Simulation summary

| crystal | space group | system | method | remark | electron affinity [eV] | measured |
|---|---|---|---|---|---|---|
| SrAg2Te2 | C2/c | (110) surface, 9.7 Å film | optPBE-vdW | - | 3.66 | - |
| Ge5Si(010) surface | P21/m, monoclinic | slab thickness 8.0 Å, H-passivated | SCAN | - | 3.27 | - |
| KHgSe(001) surface | C2/m, monoclinic | 21.7 Å slab | WC | - | 2.52 | - |
| PtSiS | - | (100) slab, film thickness ~9 Å | N12-SX | - | 4.47 | - |
| thortveitite-type manganese pyroarsenate(110) surface | - | 10.4 Å slab | DFT-LDA | not the ground state | 4.46 | - |
| CsAgCl2(001) surface | Cmcm, orthorhombic | 5.5 Å slab | HSE06 hybrid DFT | - | 2.17 | - |
| LiCaSb | Pnma | (001) surface, 4.1 Å film | DFT-LDA | - | 2.29 | - |
| CaAuBiSe3(100) surface | P21/m, monoclinic | 15.1 Å slab | SCAN+rVV10 | - | 4.42 | - |
| delafossite ScCuO2(11-20) surface | R-3m, rhombohedral | 9.6 Å slab | HISS | - | 1.30 | - |
| tetragonal thallium monosulfide(101) surface | I4/mcm, tetragonal | 10.2 Å slab | DFT-LDA | - | 3.97 | - |
| MgHgI2 | R-3m | (11-20) surface, 10.2 Å film | DFT-LDA | - | 3.59 | - |
| MgCdO2 | Pmmn | (100) surface, 9.4 Å film | HISS | - | 3.39 | - |
| ordered AlAs0.2Sb0.8(100) surface | Imm2, orthorhombic | 6.4 Å slab | r2SCAN+rVV10 | - | 4.94 | - |
| InSbSeTe2 | R-3m | sheet, 2 layers | r2SCAN+D3(BJ) | - | 4.25 | - |
| MgCuP(10-10) surface | P63mc, hexagonal | 6.8 Å slab | r2SCAN meta-GGA | - | 4.17 | - |
| FrRbCu2Te2(010) surface | Cm, monoclinic | 8.7 Å slab | r2SCAN meta-GGA | - | 2.09 | - |
| BaSrW2O8(100) surface | I-4m2, tetragonal | 3.9 Å slab | vdW-DF3-opt1 | - | 2.64 | - |
| Ge3AsP2 | C2/m, monoclinic | freestanding sheet, 1L nanosheet | rVV10 | - | 4.10 | - |
| GaP (gallium phosphide) | P42/mnm, tetragonal | (100) surface plane, 13.3 Å slab | DFT-LDA | - | 4.26 | GaP (F-43m): electron affinity 3.4 eV ((100) face, cleaned and annealed surface, UV photoemission) |
| BaReF6(11-20) surface | R-3m, rhombohedral | 7.5 Å slab | HISS | - | 2.81 | - |
| AgCl (silver chloride) | P42/mnm, tetragonal | (100) surface plane, 7.1 Å slab | DFT-LDA | - | 4.87 | AgCl (Fm-3m): electron affinity 3 eV |
| Ag2GeS2Te | Imm2 | (100) surface, 4.1 Å film | HISS | - | 3.52 | - |
| Rb2NaRhCl6 | P-3m1 | (10-10) surface, 12.0 Å film | r2SCAN meta-GGA | - | 3.46 | - |
| ScCuOS(11-20) surface | R-3m, rhombohedral | 3.6 Å slab | DFT-LDA | - | 4.04 | - |